Computed values

Crystal  Space group  Method  Result
orthorhombic Ba5P2OS  Cmc21, no. 36  r2SCAN+rVV10 and r2SCAN  strongest Raman line 82 cm-1; strongest Raman line percent of area 14; strongest Raman line efficiency 470 ×10⁻⁹ per cm per sr; total Raman efficiency 3400 ×10⁻⁹ per cm per sr; mean electronic permittivity 6.64
tetragonal AlAsO4 (aluminum arsenate)  I-4, no. 82  r2SCAN  strongest Raman line 359 cm-1; strongest Raman line percent of area 50; strongest Raman line efficiency 100 ×10⁻⁹ per cm per sr; total Raman efficiency 200 ×10⁻⁹ per cm per sr; mean electronic permittivity 2.30
tetragonal AgBSe2  I-42d, no. 122  r2SCAN  strongest Raman line 201 cm-1; strongest Raman line percent of area 18; strongest Raman line efficiency 400 ×10⁻⁹ per cm per sr; total Raman efficiency 2200 ×10⁻⁹ per cm per sr; mean electronic permittivity 8.06
tetragonal CuGaGeS4  I-4, no. 82  r2SCAN  strongest Raman line 314 cm-1; strongest Raman line percent of area 41; strongest Raman line efficiency 5500 ×10⁻⁹ per cm per sr; total Raman efficiency 14000 ×10⁻⁹ per cm per sr; mean electronic permittivity 7.03
orthorhombic As2SO6  P21212, no. 18  r2SCAN+rVV10 and r2SCAN  strongest Raman line 258 cm-1; strongest Raman line percent of area 22; strongest Raman line efficiency 220 ×10⁻⁹ per cm per sr; total Raman efficiency 1000 ×10⁻⁹ per cm per sr; mean electronic permittivity 3.28
CuAlTe2  Pm  r2SCAN+rVV10 and r2SCAN  strongest Raman line 153 cm-1; strongest Raman line percent of area 89; strongest Raman line efficiency 7500 ×10⁻⁹ per cm per sr; total Raman efficiency 8400 ×10⁻⁹ per cm per sr; mean electronic permittivity 7.66
Mg4TeSe3  R3m  r2SCAN+rVV10 and r2SCAN  strongest Raman line 331 cm-1; strongest Raman line percent of area 24; strongest Raman line efficiency 21 ×10⁻⁹ per cm per sr; total Raman efficiency 89 ×10⁻⁹ per cm per sr; mean electronic permittivity 4.48
2H-silver cobalt oxide  -  r2SCAN+U and r2SCAN  strongest Raman line 658 cm-1; strongest Raman line percent of area 52; strongest Raman line efficiency 1600 ×10⁻⁹ per cm per sr; total Raman efficiency 3100 ×10⁻⁹ per cm per sr; mean electronic permittivity 8.46
monoclinic Cd2Zn2TeSe3  C2, no. 5  r2SCAN+rVV10 and r2SCAN  strongest Raman line 61 cm-1; strongest Raman line percent of area 35; strongest Raman line efficiency 290 ×10⁻⁹ per cm per sr; total Raman efficiency 820 ×10⁻⁹ per cm per sr; mean electronic permittivity 6.86
monoclinic GaAl2N3  Cm, no. 8  r2SCAN  strongest Raman line 583 cm-1; strongest Raman line percent of area 13; strongest Raman line efficiency 19 ×10⁻⁹ per cm per sr; total Raman efficiency 140 ×10⁻⁹ per cm per sr; mean electronic permittivity 4.56
In7S10  R32  r2SCAN+rVV10 and r2SCAN  strongest Raman line 229 cm-1; strongest Raman line percent of area 15; strongest Raman line efficiency 740 ×10⁻⁹ per cm per sr; total Raman efficiency 4800 ×10⁻⁹ per cm per sr; mean electronic permittivity 5.43
hexagonal RbGe3TaO9  P-6c2, no. 188  r2SCAN  strongest Raman line 461 cm-1; strongest Raman line percent of area 27; strongest Raman line efficiency 89 ×10⁻⁹ per cm per sr; total Raman efficiency 330 ×10⁻⁹ per cm per sr; mean electronic permittivity 3.02
Ba6Mg7F26  Immm  r2SCAN  strongest Raman line 222 cm-1; strongest Raman line percent of area 14; strongest Raman line efficiency 3.5 ×10⁻⁹ per cm per sr; total Raman efficiency 25 ×10⁻⁹ per cm per sr; mean electronic permittivity 2.27
LiPdAl2  Fm-3m  r2SCAN  strongest Raman line 270 cm-1
triclinic Lu4Zr3O12  P1, no. 1  r2SCAN  strongest Raman line 464 cm-1; strongest Raman line percent of area 9; strongest Raman line efficiency 35 ×10⁻⁹ per cm per sr; total Raman efficiency 400 ×10⁻⁹ per cm per sr; mean electronic permittivity 4.33
orthorhombic Mg2(PO4)Cl  Pna21, no. 33  r2SCAN  strongest Raman line 960 cm-1; strongest Raman line percent of area 51; strongest Raman line efficiency 34 ×10⁻⁹ per cm per sr; total Raman efficiency 68 ×10⁻⁹ per cm per sr; mean electronic permittivity 2.64